Formula; Symmetry; System; Functional; Remark; E_vac − E_VBM [eV]
BrHK2O; P21/m, #11; (100)-oriented surface, 12.6 Å thick film; HSE06; -; 5.6
Bi2BrIO2; -; two-dimensional (2D) nanosheet; LDA; doubtful; 6.6
Al2SSi; I-42d, #122; (110)-oriented surface, 15.7 Å thick film; HISS; -; 5.7
wolframite-type FeO4W; -; (001)-oriented surface, 7.4 Å thick film; HSE06; -; 6.9
HfO8TiZr2; Imm2, #44; (100)-oriented surface, 10.1 Å thick film; PBEsol; doubtful: a label or description may not fit the structure that was computed; 6.9
O7Sr2V2; -; film with its surfaces parallel to the (110) planes, ≈12-Å-thick layer, indices in the ordered crystal's lattice basis; SOGGA; -; 6.1
ordered PtSe1.5Te0.5; P21/m, #11; two-dimensional (2D) nanosheet, 1-layer; HSE06+D3(BJ); doubtful: this k-mesh is coarse for a metal; 5.6
ordered Hf0.5Zr0.5O2; I41/amd, #141; (110)-oriented surface, 5.3 Å thick film; N12; -; 4.1
InS3Si; P-31m, #162; two-dimensional (2D) nanosheet, 3-layer-thick film; rev-vdW-DF2; -; 6.4
SeSr3Te2; Immm, #71; (001)-oriented surface, 6.9 Å thick film; optB88-vdW; -; 3.7
GaAl4AsSb4; R3m; (11-20) surface, 8.6 Å film; vdW-DF3-opt2; -; 5.1
CsHgNaTe2; I-4m2, #119; (100)-oriented surface, 7.1 Å thick film; r²SCAN; -; 4.0
RbCrCl3; C2/c; (110) surface, 12.0 Å film; PBEsol; not the ground state; 3.4
Ba2CdAsBi; Cmc21; (110) surface, 18.3 Å film; PBEsol; -; 2.7
Pb3S3Se2Sn2; I4mm, #107; (100)-oriented surface, 8.4 Å thick film; HSE06; -; 4.8
InBr2; Pnna; (001) surface, 10.3 Å film; r2SCAN+SOC; -; 6.8
FeO6Ta2; C2/m, #12; (010)-oriented surface, 3.8 Å thick film; r2SCAN+rVV10; -; 4.1
Al4InPSb4; I-4, #82; (100)-oriented surface, 14.4 Å thick film; TASK; -; 5.1
Ge6SnTe8; R-3; sheet, 1 layer; LDA; -; 5.3
Hf2Se6Ti; P-31m, #162; two-dimensional (2D) nanosheet, 1-layer; HSE06+D3; -; 5.9
BaBe2N2; I4/mcm, #140; (101)-oriented surface, 9.3 Å thick film; HSE06; -; 3.7
BiGaO3; R-3, #148; (11-20)-oriented surface, 7.8 Å thick film; HSE06; -; 7.0
Rb2NaIrCl6; P-3m1; (11-20) surface, 14.0 Å film; rVV10; -; 5.3
BaIn2Te4; P4/nbm; (101) surface, 8.1 Å film; vdW-DF3-opt2; -; 5.3